DFT results

We ran TASK on an O vacancy near the interface of SiO2 on GaN(1-100) (5.4 Å into the amorphous SiO2 from interface 2, at a site bonded to 2 Si) (remark: one site in one model; one charge is only metastable; the same calculation in HSE06 missed its lab check) and found that its transition level above valence band of GaN (+1/0) is -0.09 eV.